Simulation summary

vacant O site at the 180° domain wall lying in the (010) plane of the polar o-phase (Pca2₁) of HfO2, defect of charge 0 at the 3-coordinated O site (0.25, 0.75, 0.25) in paraelectric parent coordinates, one per 53 Å² of wall, tetragonal pattern unreversed, polar layers unshifted
functional: PBEsol on r²SCAN+rVV10 geometries
remark: not checked against measurements
defect binding energy at the domain wall, where positive values favour binding: 0.062 eV
absolute value of the defect energy difference between the two domains: 0.001 eV

gaseous RhH(acac)(NH2), acac: acetylacetonate
functional: r²SCAN-D4//ωB97X-D3(BJ)
ΔE(singlet → triplet): 22.0 kJ mol⁻¹

gaseous In(OiPr)2, name: diisopropoxoindium
functional: ωB97X-D3(BJ)
In Hirshfeld charge: 0.50 e
Hirshfeld charge on each isopropoxo ligand: -0.25 e
Hirshfeld spin population on the In atom: 0.59
Hirshfeld spin population on each isopropoxo ligand: 0.20

NiF2(110), reaction Ni* + 2 F* + 2 Hacac(g) → Ni vacancy + Ni(acac)2(g) + 2 HF(g) at a top Ni atom (originally bonded to 5 F), 1.20 nm² cell
functional: r²SCAN+rVV10
remark: this method missed its lab check on which materials etch; another spin state is close in energy
total reaction energy per atom removed: 3.78 eV

alpha-quartz silica, Cu interstitial (Cu_i), charge 0, spin 1/2, about C2 symmetry, nucleus: Cu with 2 O at 2.15 to 2.16 Å and 1 Si at 2.33 Å, part of the defect and with the most spin
functional: PBEsol on HSE06 geometries
remark: transition-metal guests' couplings missed their lab check; this charge is never the stable one; the orbital term is left out, and may be large
b(⁶³Cu) in A∥ = a + 2b: 19.2 MHz

Zn/Ta co-doped rocksalt AlN with 16.7% Zn and 8.33% Ta on the cation sites, fully relaxed, single Al36Zn8Ta4N48 SQS
functional: DFT (LDA)
remark: not checked against measurements
lattice constant a: 4.104 Å

bare (110)-oriented tungsten surface, ordered monolayer of the thiol C10H5F17S (R-SH → RS* + ½ H2, R = 1H,1H,2H,2H-perfluorodecyl), grafting density 2.36 molecules/nm², 1 per simulation cell
functional: optB88-vdW on rev-vdW-DF2 geometries
remark: not checked against measurements
energy of reaction per attached molecule starting from the unfunctionalised substrate and the gas (negative if downhill): -3.48 eV

wurtzite aluminum nitride, Fe on the Al site (Fe_Al), defect conc. 1E20/cm3, q = +1, 4 unpaired e⁻, directional avg., excl. free-carrier scattering
functional: HSE06 (partly with r²SCAN force constants) + T-matrix and Boltzmann transport
remark: the same calculation in r2SCAN missed its lab check on dopants that give free carriers; leaves out scattering by the defect's spin or reorientation
lattice thermal conductivity κL at 300 K in the mass-only approximation for defect scattering: 227 W/m·K

HCHO adsorbed on RhSi(011) (MnP type, b < a < c setting) with Si termination
functional: rev-vdW-DF2
ΔZPVE on adsorption: 0.09 eV
net Bader charge of the adsorbate: -0.91 e
ΔΦ (after minus before adsorption) at one adsorbate per 1.58 nm²: 0.10 eV
highest unscaled harmonic adsorbate frequency ω_max: 2991 cm⁻¹

hydrogen interstitial (H_i) in amorphous Ga-Zn oxide with Ga:Zn = 1:5
functional: HISS
remark: a learned potential made the glass; the activation energy is too high, to judge by measurements
SD across samples of the long-range migration barrier (from the deepest site), charge +1: 0.19 eV

a-InGaZnO4 model prepared by cooling at 3 K/ps, O atom (bonded to 2 In, 1 Ga and 1 Zn; 3.98 Å from the defect) at interstitial H (charge +1; as a hydroxyl; nearest metals Zn at 2.4 Å, Zn at 2.5 Å, In at 2.7 Å, Ga at 2.7 Å and Zn at 2.8 Å)
functional: DFT (r2SCAN)
remark: not checked against measurements; a learned potential made the glass; includes a lasting rearrangement of the glass; without the cell's charged background, about 0.2 eV higher per unit of positive charge; with the core hole its sign may differ
initial-state ΔBE(O 1s) vs. the O mean in the defect-free film: 0.63 eV
initial-state O 1s core-level shift (CLS) from the same atom's binding energy in the pristine structure: 0.41 eV

Te impurity at the Σ5 (210)[001] symmetric tilt grain boundary in face-centered cubic Cu, solute at the most compressed Cu site of the GB, 1 atom per 0.86 nm²
functional: DFT (r2SCAN)
remark: this method missed its lab check
E_seg vs. substitutional solute in bulk Cu (E_seg < 0: segregation favored): 0.00 eV

anatase titanium dioxide, Fe on the Ti site (Fe_Ti), charge +2, spin 2, about Cs symmetry, nucleus: O with 3 Ti at 1.91 to 2.00 Å, 4.28 Å from the atom with the most spin, mean of 2 alike
functional: r²SCAN on HSE06 geometries
remark: a lower, rearranged state exists
nuclear quadrupole coupling constant of ¹⁷O: -0.94 MHz
Voronoi spin population of the atom: 0.035 electrons

bare (110)-oriented molybdenum surface, ordered monolayer of the phosphonic acid C6H7O3P (R-PO(OH)2 → RPO3H* + ½ H2, R = phenyl), grafting density 4.09 molecules/nm², 2 per simulation cell
functional: optB88-vdW on rev-vdW-DF2 geometries
remark: not checked against measurements
energy of reaction per attached molecule starting from the unfunctionalised substrate and the gas (negative if downhill): -3.30 eV

gas-phase reaction SbI3 + NH3 → SbI2(NH2) + HI
functional: PBE0-D3(BJ)
remark: not checked against measurements
ΔrH(298 K): 96.2 kJ mol⁻¹
entropy of reaction, ΔS_rxn (T = 298 K, P = 1 bar): 18 J/(mol K)

reaction in water in which HO2⁻ oxidizes the Ge-H bond of Ge(SiH3)2(OH)-H (a molecular model of SiGe), multistep oxidation in 1 M etchant with 3 extra explicit solvent waters
functional: ωB97M-V/SMD//B3LYP-D4
remark: this method missed its lab check
Gibbs energy change ΔG for forming the prereaction complex from the separated reactants at 25 °C: 22.2 kJ mol⁻¹
G(adduct intermediate) − G(separated reactants) at 25 °C: 14.3 kJ mol⁻¹
ΔGPC relative to isolated reactants (T = 25 °C): -356.3 kJ mol⁻¹

dissociation of adsorbed CF3CHO into adsorbed CF3CO and H on Ru(0001)
functional: optB88-vdW//rev-vdW-DF2
remark: not checked against measurements
reaction energy with each species adsorbed separately: -0.26 eV

beta-silicon nitride, Ge on the Si site (Ge_Si), defect charge -2, off-center Ge resembling an interstitial next to a vacancy, scattering by free carriers excluded, 1e20 defects per cm³, at 300 K within the RTA
functional: PBEsol (partly with r²SCAN force constants) + T-matrix and Boltzmann transport
remark: the same calculation in r2SCAN missed its lab check on dopants that give free carriers; the defect's scattering is probably a little low; may not be converged in the phonon mesh; this method makes the pure crystal's conductivity far too high
phonon frequency at 50% thermal conductivity accumulation: 2.6 THz
phonon mean free path (MFP) at which cumulative κ reaches 50% of the total: 260 nm

reaction Ta(N(CH3)2)2* → Ta(CH3NCH2)(N(CH3)2)* + H* on N-terminated ε-TaN(10-11)
functional: optB88-vdW//rev-vdW-DF2
remark: the same calculation in rev-vdW-DF2 missed its lab check; the barrier may be too low, as DFT didn't follow the whole path
activation energy from the adsorbed reactant: 0.43 eV

Si(100)-2×1 surface saturated with H–Si–Si–NH2 dimers, all oriented the same way within a row, surface N atom (bonded to 2 H and Si, and to Mo of the adsorbate; 0.1 Å below the adsorbate-free surface's top heavy atom; N-Si 1.77 Å, N-adsorbate Mo 2.59 Å) beside intact adsorbed MoO2Cl2, at a coverage of 0.85/nm²
functional: PBEsol ΔSCF on r²SCAN+rVV10 geometries
remark: its lab check passed, but had no case like this; at best metastable, as a reacted form is lower
N 1s binding energy (referenced to the vacuum level of the adsorbate-free surface, calibrated to one measured line): 402.52 eV

water-induced splitting of the Si–N linkage of SiH(OH)2-NHSiH3 (a molecular model of silicon nitride) in aqueous media, associative mechanism in pure water, 3 extra explicit H2O, alternative to the lowest-energy path found
functional: ωB97M-V/SMD//B3LYP-D4
remark: this method missed its lab check; ωB97M-V's Si-N barriers are far below those from measured etch rates
activation free energy at 25 °C (largest rise from the reactants or any earlier minimum): 86.9 kJ mol⁻¹

hexagonal WAl5 [P6_322, No. 182], (10-12) face, outer planes as cut: AlW/Al2/Al2/Al2 at depths of 0.0/0.5/1.0/1.5 Å
functional: optB88-vdW//rev-vdW-DF2
remark: not checked against measurements
electron work function: 4.22 eV

all-amorphous HfO2-on-SiO2 stack, mean line of the regular Hf atoms inside the amorphous HfO2 in a stack
functional: PBEsol ΔSCF on HSE06 geometries
remark: one small model of the interface
Hf 4f binding energy relative to gas-phase HfF4 (solid referenced to the valence band maximum of amorphous HfO2, gas to the vacuum level): -10.43 eV

single Zn-for-Sc substitution 4.9 Å under the mixed Al–Sc termination of Al3Sc(111)
functional: rev-vdW-DF2
perpendicular height of zinc measured from the outermost atoms of the clean surface: -4.81 Å
Zn displacement from the ideal lattice site: 0.11 Å
distance between Zn and the closest Al atom: 2.80 Å
Bader charge on Zn: -0.34 e
maximal displacement magnitude among host atoms: 0.06 Å